Compound; Case; Functional; Remark; Overall reaction energy, normalized per atom removed [eV]
(0001) surface of fluorinated α-Al2O3, 10.2 F atoms/nm²; reaction Al* + 3 F* + Hhfac(g) → Al vacancy + AlF2(hfac)(g) + HF(g) at a top Al atom (originally bonded to 3 F and 3 O), restructured surface, 1.37 nm² supercell; RPBE//r²SCAN+rVV10; "r2SCAN+rVV10 missed its lab check on which materials etch; the starting site has a lower form; the surface has many rebuilt forms, and lower ones may exist"; 2.19